Q: What does r²SCAN give for tetragonal La4In3 in #139?
A: The bulk modulus B is 43 GPa.

Q: What does r²SCAN+rVV10 give for AgCuAl2Te4 in I-4?
A: The magnetization M is 0.00 μB per atom.

Task: estimate the r²SCAN+rVV10 result for the (110) surface plane of cubic SrCdSi in #216.
Answer: E_surf 0.70 J/m2

Q: What does r²SCAN's bands fitted to HSE06's (with spin-orbit coupling) give for cubic Li3HTe in #221 (temperature: 900, bands: hse06, carriers: holes, doping: 19)?
A: The SOC-included HSE06 gap of the input bands is 3.62 eV.

Task: estimate the r²SCAN result for MgMn3N in Pm-3m.
Answer: G 72 GPa and E 177 GPa

Q: What does Boltzmann equation in r²SCAN+U give for monoclinic NaNiCr(PO4)2 in #8 (temperature: 300) (remark: without scattering by spins)?
A: The isotropically averaged lattice contribution to the thermal conductivity at room temperature (DFT+U, r2SCAN functional) is 4.60 W m-1 K-1, the lattice thermal conductivity along the least conductive direction at room temperature (BTE, r2SCAN+U) is 2.95 W m-1 K-1 and the κL,max/κL,min at room temperature from the r²SCAN+U phonon BTE is 1.87.

Q: What does r²SCAN+rVV10 give for monoclinic Sc2Zr8Ir9AuSb10 in #8?
A: The G is 73 GPa and the E is 190 GPa.

Task: estimate the optB86b-vdW result for rhombohedral In3Se4 in #166.
Answer: calculated bandgap 0.00 eV
As measured, In3Se4 (phase not stated) has an optical gap of 0.55 eV (approximate, self-doped n-type).

Q: What does r²SCAN give for the (02-21) surface plane of rhombohedral La2TiNbO3N3 in #146?
A: The E_surf is 1.41 J/m2.

Q: What does r²SCAN give for GdLuO3 in Pba2?
A: The ΔHf is -3.78 eV/atom.

Q: What does r²SCAN+rVV10 give for the (102) surface plane of tetragonal cuprous selenide in #96?
A: The E_surf is 0.41 J/m2.

Task: estimate the r²SCAN result for tetragonal B2AsP in #115.
Answer: volumetric mass density 4.19 g/cm3, energy relative to competing phases 31 meV atom⁻¹ and atomization energy per atom 4.92 eV/atom

Q: What does ensemble Monte Carlo (on r²SCAN's valleys corrected by HSE06) give for hexagonal trimagnesium dinitride in #194 (bands: hse06, direction: fastest, kelvin: 600, field: 100, length: 50)?
A: The average electron velocity over the first 50 nm at 100 kV/cm and 600 K is 1.13 10⁷ cm/s and the longitudinal electron mobility (∥ E, Monte Carlo, 600 K) is 140 cm² V⁻¹ s⁻¹.

Task: estimate the r²SCAN result for Ti2Ni2Sn in P42/mnm.
Answer: atomic volume 14.7 Å³ per atom

Q: What does r²SCAN+rVV10 give for trigonal TmAuTe2 in #164?
A: The ΔHf is -0.88 eV/atom.

Task: estimate the r²SCAN result for rocksaline MgMoN2.
Answer: calculated minimum direct energy gap 1.79 eV